Calculations on Ti3VB4 in Cm (+1.5% uniaxial strain along [100], other dimensions held) with LAK yield a density of states within about 0.2 eV of the Fermi level of 0.433 states/eV per atom.

Calculations on Mo₂NiPt in Pmm2 (pressurized to 2 GPa) with HSE yield a volume of 14 Å³ per atom.

With GGA-PBEsol, we obtain for SrMn3O4 in P4/mmm (remark: doubtful) a spin polarisation near the Fermi level of -44.08 %.

Calculations on ordered Cd₀.₈Zn₀.₂S₀.₂Te₀.₂Se₀.₆ in C2 (uniaxial [010] strain of +2.4%) with r²SCAN yield an energy relative to the unstrained cell of 1.465 meV/atom and a uniaxial stress, positive in tension of 0.771 GPa.

With PET-OMat-S (machine-learned potential), we obtain for InAl₂GaN₃As in Pm a volume of 15 Å³ per atom.

With GGA-PBEsol, we obtain for MgZn5 in P-62m (on the lattice of AuZn5) a density of states within about 0.2 eV of the Fermi level of 0.245 states/eV per atom.

With r²SCAN, we obtain for Ta₂WCo₅ in Pmmm (pressurized to 12 GPa) a lattice constant a of 3.570 Å, a lattice constant b of 3.601 Å, a lattice constant c of 7.495 Å, a density of 14.48 g/cm³, a mean distance to the nearest neighbour of 2.513 Å and a shortest distance from Co to its first shell of neighbours of 2.492 Å.

Calculations on Zr₆PdGa in Pm3̄ with MACE-MPA-0 (machine-learned potential) yield an energy of formation of -0.3 eV per atom.

Calculations on Cu4Sc4Se7S in Imm2 (on the lattice of Cu4In4Se7S) with WC yield a hole mass (harmonic mean over directions) of 1.034 m_e.

Calculations on Cs₂LiVI₆ in P3̄m1 (uniaxial [0001] strain of +3%) with r²SCAN yield a net moment of 0.2 μB per atom.

Calculations on ordered Hg₀.₂₅Cd₀.₇₅S₀.₇₅Te₀.₂₅ in P3m1 (at the lattice parameters of HgMg₃S₃Te) with GGA-PBEsol yield an elastic constant C44 of 9.18 GPa, a Poisson's ratio (Hill average) of 0.421, a longitudinal speed of sound in a polycrystal of 3.718 km/s, a transverse speed of sound in a polycrystal of 1.370 km/s and an elastic Debye temperature of 157.0 K.

Calculations on VTeSe in P-3m1 (on the lattice of SnTeSe) with rev-vdW-DF2 yield a calculated band gap of 0.0 eV.